First-principles data

monoclinic Y3Sc3C2 in C2/m, #12, ordered, space group C2/m, 61% unlike pairs by DFT-r2SCAN → theoretical density 3.898 g/cm³, average distance from each atom to its closest neighbor 2.350 Å, unit-cell parameter a 5.923 Å, lattice constant b 10.84 Å, unit-cell parameter c 5.938 Å, ∠(a, c) of the conventional cell 108.0 degrees
FeB in Pnma, spins alternating (010) planes by DFT-PBEsol → theoretical density 7.168 g/cm³, average distance from each atom to its closest neighbor 1.954 Å [expt.: FeB (Pnma): density 6.75 g/cm³]
cubic Co7Pt in Fm-3m, #225, +1% biaxial strain parallel to (001) by DFT-PBEsol → theoretical density 11.18 g/cm³, average distance from each atom to its closest neighbor 2.509 Å, smallest first-neighbour distance of platinum 2.509 Å, distance from platinum to the furthest atom in its first coordination sphere 2.536 Å, (001) out-of-plane strain -1.179 %
perovskite-type CeRh3B by DFT-PBEsol → theoretical density 10.47 g/cm³, average distance from each atom to its closest neighbor 2.262 Å, unit-cell parameter a 4.178 Å, average distance from the Ce site to its 12 nearest neighbors 2.954 Å [expt.: a = 4.188 Å (anti-perovskite, X-ray diffraction)]
tetragonal Cr3RuAl4 in P4/mmm, #123 by DFT-r2SCAN → theoretical density 5.411 g/cm³, average distance from each atom to its closest neighbor 2.602 Å, unit-cell parameter a 3.046 Å, unit-cell parameter c 12.07 Å, average distance from the Ru site to its 8 nearest neighbors 2.556 Å
tetragonal NbRu2Cu in P4/mmm, #123 by DFT-r2SCAN → theoretical density 10.61 g/cm³, average distance from each atom to its closest neighbor 2.674 Å, unit-cell parameter a 3.940 Å, unit-cell parameter c 3.615 Å, average distance from the Cu site to its 12 nearest neighbors 2.711 Å
orthorhombic Ag3Al5 in Pmmm, #47 by DFT-r2SCAN → theoretical density 5.758 g/cm³, average distance from each atom to its closest neighbor 2.843 Å, unit-cell parameter a 3.992 Å, lattice constant b 4.049 Å, unit-cell parameter c 8.179 Å, average distance from the Al site to its 12 nearest neighbors 2.859 Å
orthorhombic CrAs2 in Pnnm, #58 by DFT-r2SCAN (remark: not the ground state) → theoretical density 6.081 g/cm³, average distance from each atom to its closest neighbor 2.457 Å, unit-cell parameter a 5.366 Å, lattice constant b 6.332 Å, unit-cell parameter c 3.245 Å, min. NN distance for Cr 2.528 Å
PdZn in Pmmn by DFT-r2SCAN → theoretical density 9.965 g/cm³, average distance from each atom to its closest neighbor 2.600 Å, unit-cell parameter a 2.820 Å, lattice constant b 3.825 Å, unit-cell parameter c 5.309 Å, average distance from the Zn site to its 12 nearest neighbors 2.725 Å
monoclinic Co6Ga2Al in C2/m, #12 by DFT-r2SCAN → theoretical density 8.121 g/cm³, average distance from each atom to its closest neighbor 2.419 Å, unit-cell parameter a 4.522 Å, lattice constant b 12.61 Å, unit-cell parameter c 4.170 Å, ∠(a, c) of the conventional cell 116.5 degrees
orthorhombic BaSr2FeO5 in Immm, #71, ferromagnetic (001) sheets with alternating magnetization by DFT-PBEsol → theoretical density 5.831 g/cm³, average distance from each atom to its closest neighbor 2.141 Å
orthorhombic Ni3Au2AgGe2 in Amm2, #38 by DFT-r2SCAN → theoretical density 11.51 g/cm³, average distance from each atom to its closest neighbor 2.477 Å, unit-cell parameter a 3.560 Å, lattice constant b 7.856 Å, unit-cell parameter c 8.496 Å, average distance from the Ge site to its 12 nearest neighbors 2.769 Å
orthorhombic ordered Cd0.25Hg0.25Zn0.5Te in Aem2, #39, ordered, space group Cm, 62% unlike pairs by DFT-HSE06 → theoretical density 6.190 g/cm³, average distance from each atom to its closest neighbor 2.705 Å, unit-cell parameter a 8.991 Å, lattice constant b 8.986 Å, unit-cell parameter c 12.67 Å
monoclinic BaBiF6 in C2/m, #12 by r2SCAN+D3(BJ) → theoretical density 5.950 g/cm³, average distance from each atom to its closest neighbor 2.220 Å, unit-cell parameter a 6.742 Å, lattice constant b 7.618 Å, unit-cell parameter c 5.087 Å, ∠(a, c) of the conventional cell 100.5 degrees
hexagonal SeO3 in P6322, #182 by DFT-r2SCAN → theoretical density 5.746 g/cm³, average distance from each atom to its closest neighbor 1.833 Å, unit-cell parameter a 4.510 Å, unit-cell parameter c 4.166 Å, average distance from the Se site to its 6 nearest neighbors 1.833 Å [expt.: SeO3 (P-421c): density 3.44 g/cm³]
tetragonal CoNi3 in I4/mmm, #139 by DFT-PBEsol → theoretical density 9.413 g/cm³, average distance from each atom to its closest neighbor 2.440 Å, unit-cell parameter a 3.451 Å, unit-cell parameter c 6.964 Å, average distance from the Ni site to its 12 nearest neighbors 2.447 Å